DFT results

1. BeSiN2 in Pmc21: r2SCAN electrons' distance to the next band at their edge 2.85 eV, holes' least distance to the next band, among the states near their edge 0.05 eV, hole mass in the lightest direction 0.87 mₑ, hole mass in the heaviest direction 5.79 mₑ, distance from the holes' edge to the other spin's 0.00 eV, holes' distance to the next band at their edge 0.10 eV